Compound  System  Theory  Remark  C_Q(⁶⁷Zn) [MHz]
a-Ga-Zn-O (cation ratio Ga:Zn = 1:2)  Zn atom (bonded to 4 O; 2.59 Å from the defect) at interstitial H (charge -1; as a hydroxyl; nearest metals Ga at 2.5 Å, Zn at 2.6 Å, Ga at 2.7 Å, Zn at 2.7 Å and Zn at 2.7 Å)  HSE06 on r2SCAN geometries  such values missed their lab check; a learned potential made the glass; metals trap two of the electrons, and in HSE06 such forms are almost never as stable as charge +1  -18.4